Simulation summary

## (100) Zn4Se2TeS surface [No. 121], film thickness 14.2 Å
PET-OMAD-S (machine-learned potential) results
surface energy σ: 0.83 J m⁻²

## GeSiO4 [P21/c], (001) surface, 7.1 Å film
MACE-MPA-0+D3(BJ) (machine-learned potential) results
surface energy σ: 2.03 J m⁻²